DFT-PBEsol gives the Si₂GeN₄ (010) surface (P2₁/m, monoclinic) (5.9 Å film) a mean distance to the nearest neighbour of 1.692 Å, a distance between the film's outermost nuclei of 4.953 Å and a shortest distance between two atoms of 1.614 Å.
DFT-PBE gives a nanosheet of 2H-tungsten ditelluride (P6₃/mmc, hexagonal) (4 layers) an ionization energy of 4.59 eV.